DFT results

CsWN₂ (Fd3̄m, No. 227) was studied in r2SCAN meta-GGA, where its density equals 6.88 g/cm^3, its energy above the convex hull of competing phases equals 21 meV per atom and its electronic density of states at the Fermi level N(EF) equals 0.37 per eV per atom.
Within r2SCAN meta-GGA, CaSnO₂(C₂O₄) (Cmmm, No. 65) is found to have a density of 3.66 g/cm^3, an energy above the convex hull of competing phases of 205 meV per atom and an atomization energy per atom of 5.54 eV atom⁻¹.
Na₃CoO(CO₃)₂ (P1̄, No. 2) was studied in r2SCAN+U, where its density equals 2.84 g/cm^3 and its energy above the convex hull of competing phases equals 176 meV per atom.
Within r2SCAN+U, SrTiO₂ (R3̄, No. 148) is found to have a density of 4.91 g/cm^3 and an energy above the convex hull of competing phases of 258 meV per atom.
Within r2SCAN+rVV10, ScBi₃As₄ (P4/mmm, No. 123) is found to have a density of 8.45 g/cm^3, an energy above the convex hull of competing phases of 276 meV per atom, an atomization energy per atom of 3.17 eV atom⁻¹ and an electronic density of states at the Fermi level N(EF) of 0.49 per eV per atom.
Within r2SCAN meta-GGA, YV₆W (P2₁/m, No. 11) is found to have a density of 7.23 g/cm^3, an energy above the convex hull of competing phases of 59 meV per atom, an atomization energy per atom of 4.98 eV atom⁻¹ and an electronic density of states at the Fermi level N(EF) of 1.21 per eV per atom.
Sr₄ZnO₅ (P2₁, No. 4) was studied in r2SCAN meta-GGA, where its density equals 5.07 g/cm^3, its energy above the convex hull of competing phases equals 30 meV per atom and its atomization energy per atom equals 4.97 eV atom⁻¹.
Within r2SCAN+rVV10, SrGa₂BiAs (P2/m, No. 10) is found to have a density of 6.16 g/cm^3, an energy above the convex hull of competing phases of 76 meV per atom, an atomization energy per atom of 3.27 eV atom⁻¹ and an electronic density of states at the Fermi level N(EF) of 0.01 per eV per atom.
Within r2SCAN meta-GGA, Cs4SiBr3 (I-43m) is found to have a density of 3.52 g/cm^3, an energy above the convex hull of competing phases of 36 meV per atom and an atomization energy per atom of 2.95 eV atom⁻¹.
RuNb2O5 (P21/m) was studied in r2SCAN meta-GGA, where its density equals 5.43 g/cm^3, its atomization energy per atom equals 6.59 eV atom⁻¹ and its electronic density of states at the Fermi level N(EF) equals 0.184 per eV per atom.
Within r2SCAN meta-GGA, CsSrRhH₆ (F4̄3m, No. 216) is found to have a density of 4.00 g/cm^3, an energy above the convex hull of competing phases of 61 meV per atom and an atomization energy per atom of 2.90 eV atom⁻¹.
CoSi₂Bi (Pmmn, No. 59) was studied in r2SCAN+rVV10, where its density equals 7.31 g/cm^3, its energy above the convex hull of competing phases equals 292 meV per atom, its atomization energy per atom equals 4.31 eV atom⁻¹ and its electronic density of states at the Fermi level N(EF) equals 0.25 per eV per atom.
Within r2SCAN meta-GGA, ScGa5As (I-4m2) is found to have a density of 5.78 g/cm^3, an energy above the convex hull of competing phases of 121 meV per atom, an atomization energy per atom of 3.35 eV atom⁻¹ and an electronic density of states at the Fermi level N(EF) of 0.26 per eV per atom.
ZrSnS₄ (P2/c, No. 13) was studied in r2SCAN+rVV10, where its density equals 4.02 g/cm^3 and its atomization energy per atom equals 4.72 eV atom⁻¹.
BaBiSnF7 (R-3) was studied in r2SCAN meta-GGA, where its density equals 5.80 g/cm^3, its energy above the convex hull of competing phases equals 37 meV per atom and its atomization energy per atom equals 4.39 eV atom⁻¹.
Within r2SCAN+rVV10, Zr₂CO₂ (P2₁/m, No. 11) is found to have a density of 6.19 g/cm^3, an energy above the convex hull of competing phases of 77 meV per atom, an atomization energy per atom of 7.69 eV atom⁻¹ and an electronic density of states at the Fermi level N(EF) of 0.04 per eV per atom.